DFT results

Within WC, MnTaNb in P3m1 (on the lattice of TiTaNb) is found to have a density of states within about 0.2 eV of the Fermi level of 0.852 states/eV per atom and a mean Fermi velocity of 4.088 10⁵ m/s.
triclinic Ag5In2 in P-1, No. 2 (in the Ag5Al2 lattice) was studied in DFT-PBEsol, where its density of states within about 0.2 eV of the Fermi level equals 0.240 states/eV per atom.
Within DFT-HSE06, tetragonal Rh5TlAl4 in P4/mmm, No. 123 is found to have a density of states within about 0.2 eV of the Fermi level of 0.211 states/eV per atom.
PtPd3Ni2Si3 in Amm2 (+1.5% biaxial strain in the (001) plane) was studied in revTPSS, where its density of states within about 0.2 eV of the Fermi level equals 0.249 states/eV per atom.